First-principles data

With RPBE on r2SCAN+rVV10 geometries, we obtain for a ferroelectric Pca2_1 Hf0.5Zr0.5O2(001) film sandwiched between Ti-terminated TiN(111) electrodes under short-circuit conditions (8 cation planes thick, ordered alloy, rock-salt TiN strained to fit the film, single domain, polarization counted from cubic fluorite, with Ga in place of all the outermost cations and 1/2 O removed for each outermost cation at its top interface, polarized away from the top interface) (remark: not checked against measurements; an interface reacted; the film became distorted at an interface; the reference film became distorted at an interface) a shift of the top interface's electron barrier from the stoichiometric interface's of 1.15 eV.